Calculated properties

| compound | space group | method | near-Fermi-level density of states (DOS, window half-width ≈ 0.2 eV) [states/eV per atom] | G_VRH [GPa] | Hill Young's modulus E_H [GPa] | elastic stiffness constant C11 [GPa] | elastic stiffness constant C12 [GPa] | elastic stiffness constant C13 [GPa] |
|---|---|---|---|---|---|---|---|---|
| Ag4SnSe5 | I4/m, tetragonal | PBEsol | 0.462 | 24.76 | 67.04 | 118.1 | 54.66 | 49.03 |